DFT results

An As substitutional on O in baddeleyite-type HfO2 (threefold O site, charge -1, As relaxed off the site, no free-carrier scattering, 1e20 defects/cm³) was studied in r2SCAN + T-matrix and Boltzmann transport (remark: this method missed its lab check on dopants that give free carriers; the host's anharmonic force constants fit less well than usual), where its average phonon-defect scattering rate at 1.5 THz due to the mass difference only equals 0.18 ns⁻¹, its average phonon-defect scattering rate at 2 THz due to the mass difference only equals 0.73 ns⁻¹, its average phonon-defect scattering rate at 3 THz due to the mass difference only equals 19 ns⁻¹, its average phonon-defect scattering rate at 4 THz due to the mass difference only equals 14 ns⁻¹, its average phonon-defect scattering rate at 6 THz due to the mass difference only equals 27 ns⁻¹ and its average phonon-defect scattering rate at 8 THz due to the mass difference only equals 42 ns⁻¹.
Within r2SCAN + T-matrix and Boltzmann transport, Ba on Al's site in wurtzite AlN (space group P63mc) (charge -1, no free-carrier scattering, 1e20 defects/cm³) (remark: this method missed its lab check on dopants that give free carriers) is found to have an average phonon-defect scattering rate at 2 THz due to the mass difference only of 2.9 ns⁻¹, an average phonon-defect scattering rate at 3 THz due to the mass difference only of 30 ns⁻¹, an average phonon-defect scattering rate at 4 THz due to the mass difference only of 310 ns⁻¹, an average phonon-defect scattering rate at 6 THz due to the mass difference only of 120 ns⁻¹, an average phonon-defect scattering rate at 8 THz due to the mass difference only of 58 ns⁻¹ and an average phonon-defect scattering rate at 12 THz due to the mass difference only of 72 ns⁻¹.
A substitutional Zn dopant in diamond (C) (charge -2, no free-carrier scattering, 1e20 defects/cm³) was studied in r2SCAN + T-matrix and Boltzmann transport (remark: this method missed its lab check on dopants that give free carriers), where its average phonon-defect scattering rate at 4 THz due to the mass difference only equals 1.1 ns⁻¹, its average phonon-defect scattering rate at 6 THz due to the mass difference only equals 9.1 ns⁻¹, its average phonon-defect scattering rate at 8 THz due to the mass difference only equals 71 ns⁻¹, its average phonon-defect scattering rate at 12 THz due to the mass difference only equals 300 ns⁻¹, its average phonon-defect scattering rate at 16 THz due to the mass difference only equals 80 ns⁻¹ and its average phonon-defect scattering rate at 24 THz due to the mass difference only equals 75 ns⁻¹.
An I substitutional on C in 3C-SiC (space group F-43m) (charge +3, no free-carrier scattering, 1e20 defects/cm³) was studied in PBEsol (partly with r2SCAN force constants) + T-matrix and Boltzmann transport (remark: the same calculation in r2SCAN missed its lab check on dopants that give free carriers; from a small supercell, whose images affect the defect strongly), where its average phonon-defect scattering rate at 2 THz due to the mass difference only equals 1.8 ns⁻¹, its average phonon-defect scattering rate at 3 THz due to the mass difference only equals 16 ns⁻¹, its average phonon-defect scattering rate at 4 THz due to the mass difference only equals 170 ns⁻¹, its average phonon-defect scattering rate at 6 THz due to the mass difference only equals 190 ns⁻¹, its average phonon-defect scattering rate at 8 THz due to the mass difference only equals 74 ns⁻¹ and its average phonon-defect scattering rate at 12 THz due to the mass difference only equals 88 ns⁻¹.
Within PBEsol (partly with r2SCAN force constants) + T-matrix and Boltzmann transport, Zn on Cd's site in zinc-blende CdTe (space group F-43m) (neutral, 1e20 defects/cm³) (remark: the same calculation in r2SCAN missed its lab check; a lower structure may have been missed; this charge state may not be the stable one) is found to have an average phonon-defect scattering rate at 0.5 THz due to the mass difference only of 0.035 ns⁻¹, an average phonon-defect scattering rate at 1 THz due to the mass difference only of 2.8 ns⁻¹ and an average phonon-defect scattering rate at 1.5 THz due to the mass difference only of 13 ns⁻¹.
Within r2SCAN + T-matrix and Boltzmann transport, a C substitutional on Mg in MgO (magnesium oxide) (space group Fm-3m) (charge +2, C relaxed off the site, no free-carrier scattering, 1e20 defects/cm³) (remark: this method missed its lab check on dopants that give free carriers) is found to have an average phonon-defect scattering rate at 2 THz due to the mass difference only of 0.022 ns⁻¹, an average phonon-defect scattering rate at 3 THz due to the mass difference only of 0.11 ns⁻¹, an average phonon-defect scattering rate at 4 THz due to the mass difference only of 0.36 ns⁻¹, an average phonon-defect scattering rate at 6 THz due to the mass difference only of 1.9 ns⁻¹, an average phonon-defect scattering rate at 8 THz due to the mass difference only of 8.3 ns⁻¹ and an average phonon-defect scattering rate at 12 THz due to the mass difference only of 14 ns⁻¹.
An O substitutional on As in zinc-blende GaAs (space group F-43m) (charge -1, O relaxed off the site, no free-carrier scattering, 1e20 defects/cm³) was studied in r2SCAN + T-matrix and Boltzmann transport (remark: this method missed its lab check on dopants that give free carriers; rough, as a distortion around the defect is nearly unstable), where its average phonon-defect scattering rate at 0.5 THz due to the mass difference only equals 0.0076 ns⁻¹, its average phonon-defect scattering rate at 1 THz due to the mass difference only equals 0.13 ns⁻¹, its average phonon-defect scattering rate at 1.5 THz due to the mass difference only equals 0.75 ns⁻¹, its average phonon-defect scattering rate at 2 THz due to the mass difference only equals 4.0 ns⁻¹, its average phonon-defect scattering rate at 3 THz due to the mass difference only equals 19 ns⁻¹ and its average phonon-defect scattering rate at 4 THz due to the mass difference only equals 6.4 ns⁻¹.
Within HSE06 (partly with r2SCAN force constants) + T-matrix and Boltzmann transport, a F substitutional on Sb in GaSb-I (neutral, F relaxed off the site, like an interstitial beside a vacancy, 1e20 defects/cm³) (remark: the same calculation in r2SCAN missed its lab check; from a small supercell, whose images affect the defect strongly) is found to have an average phonon-defect scattering rate at 0.5 THz due to the mass difference only of 0.033 ns⁻¹, an average phonon-defect scattering rate at 1 THz due to the mass difference only of 0.57 ns⁻¹, an average phonon-defect scattering rate at 1.5 THz due to the mass difference only of 4.8 ns⁻¹, an average phonon-defect scattering rate at 2 THz due to the mass difference only of 22 ns⁻¹ and an average phonon-defect scattering rate at 3 THz due to the mass difference only of 51 ns⁻¹.